Calculated properties

Calculations on thermal Ir ALD on Ir(100) with (EtCp)Ir(COD) as the precursor and O2 as the co-reactant (doses: 10 Pa for 2 s then 100 Pa for 10 s, with 5 s purges, cod: 1,5-cyclooctadiene) with a mean-field microkinetic model on rev-vdW-DF2 (worse than guessing on published processes) (remark: this model missed its lab check; the model has no sink for the precursor's carbon, so any that stays limits growth; no growth of Ir, with solid IrO2 favoured; that may be false, as this functional puts deposition too far uphill) yield a net Ir deposition per ALD cycle at 100 °C of 0.00 atoms/nm² and a net Ir deposition per ALD cycle at 200 °C of 0.00 atoms/nm².